Simulation summary

When Sr2MgGe2O7 melilite is calculated with r2SCAN, the modulus of elasticity in shear is 39 GPa and the modulus of elasticity in tension is 101 GPa. We ran r2SCAN on the (110) surface of ZrMo3B2C2 (Amm2) and found that its work function φ is 4.08 eV. We ran r2SCAN on SrZnTe2 (Cc) and found that its magnetization M is 0.00 μB per atom. We ran HSEsol on Cs2Au2HgBi2 (C2/m) and found that its magnetization M is 0.00 μB per atom.